Simulation summary

We ran r²SCAN ΔSCF on r²SCAN+rVV10 geometries on a surface Co atom (bonded to H and 9 Co, and to Si of the adsorbate; 0.1 Å above the adsorbate-free surface's top heavy atom) beside reacted SiHMe3 (split into C3H9Si (on Co) and H (on Co)) on clean Co(0001) (coverage 1.19 per nm²) (remark: its lab check passed, but had no case like this; its calibration, in a metal, may not carry over; other products may be lower; about the mean of a spin-split line) and found that its Co 2p3/2 core-level binding energy relative to EF (calibrated against one experimental peak) is 778.32 eV.

When a surface Co atom (bonded to H and 7 Si, and to C of the adsorbate; 0.4 Å below the adsorbate-free surface's top heavy atom) beside intact adsorbed MgCp2 on (111)-oriented CoSi2 with a bare surface ending in the atomic planes Si, Co, Si (coverage 0.91 per nm²) is calculated with r²SCAN ΔSCF on r²SCAN+rVV10 geometries (remark: its lab check passed, but had no case like this; partly dissociated, with a bond stretched by over 18%; its calibration, in a metal, may not carry over), the Co 2p3/2 core-level binding energy relative to EF (calibrated against one experimental peak) is 778.44 eV.